With HSE06 ΔSCF on HSE06+D3(BJ) geometries, we obtain for an O atom (bonded to 3 Hf at 2.02 to 2.13 Å; 1.8 Å from the defect's centre; 3.3 Å into the amorphous HfO2 from the interface) at an O vacancy (charge +2; 4.2 Å into the amorphous HfO2 from the interface) in a stack of a-HfO2/1L-MoS2 heterostructure (remark: atoms' shifts narrowly missed their lab check; one small model of the interface) an O 1s BE shift (reference: mean peak position inside the amorphous HfO2, defect absent) of 0.93 eV.